PBE+D3(BJ) predicts that Si2CO2 in I-4m2 has a lattice parameter along the a axis of 2.944 Å, a c-axis lattice parameter of 12.39 Å, a ρ of 3.098 g cm⁻³, an average nearest-neighbor distance of 1.718 Å and a mean Si–neighbor distance (4 nearest neighbors) of 1.762 Å.